DFT results

Q: What does r2SCAN on r2SCAN+rVV10 geometries give for an O atom (bonded to C and Hf; accepting an H bond from O; one of 4 alike) of intact adsorbed Hf(OMe)4 on silanol-terminated SiO<sub>2</sub> (α-cristobalite, (101) face) with 4.9 single ≡Si–OH sites per nm² (coverage 0.61 per nm²)?
A: The ground-state QTAIM charge of O is -1.23 e, the final-state partial charge on O from Bader analysis, including the charge of the core hole is -0.71 e, the Bader electrons gained by the adsorbate upon core-hole creation (overestimates the charge transfer) is 0.12 and the range of initial-state O 1s core-level shifts among like atoms (max − min) is 0.16 eV.

Q: What does r2SCAN on r2SCAN+rVV10 geometries give for a surface O atom (bonded to Hf, and to Hf of the adsorbate; accepting an H bond from O; level with the adsorbate-free surface's top heavy atom) beside the adsorbed product of the step O-H* + Hf(OiPr)4 → O-Hf(OiPr)3* + iPrOH on (-111)-oriented monoclinic HfO<sub>2</sub> after surface hydroxylation (2.3 × 10¹⁴ terminal and 2.3 × 10¹⁴ bridging OH groups/cm²) (coverage 0.76 per nm²) (remark: the product may have lower forms)?
A: The ground-state QTAIM charge of O is -1.24 e and the final-state partial charge on O from Bader analysis, including the charge of the core hole is -0.74 e.